compound; symmetry; system; functional; remark; work function [eV]
YPdNiIn; -; (110) slab, around 9 angstroms thick, outermost indium swapped out for lead; r2SCAN meta-GGA; -; 3.4
CoNiGe; No. 189; (10-10) surface, 11.4 Å thick layer; HSE06 hybrid DFT; -; 4.6
MnGe; No. 191; (10-10) surface, 15.9 Å thick layer; r2SCAN+rVV10; -; 4.5
NiSe2; No. 164; 2D slab, 2L; HSE06+D3(BJ); doubtful: this k-mesh is coarse for a metal; 5.0